Simulation summary

| Compound | Space group | System | Functional | Result |
|---|---|---|---|---|
| PtPdSi2 | Pmn21 | under uniaxial strain of +2.4% in the [100] direction | PET-MAD-S 1.6 (machine-learned potential) | cell volume per atom 15 Å³ per atom |
| NaHZnSiO4 | P212121 | under biaxial strain of +0.75% in the (100) plane | PW91 | calculated band gap 3.6 eV |